{"compound": "tetragonal Nb₅Pd₂", "space_group": "I4/mmm", "method": "HSEsol", "density of states within about 0.2 eV of the Fermi level [states/eV per atom]": 0.722}
{"compound": "rhombohedral Ta₃Cr₃Ge₂", "space_group": "R32", "method": "r2SCAN", "density of states within about 0.2 eV of the Fermi level [states/eV per atom]": 0.476}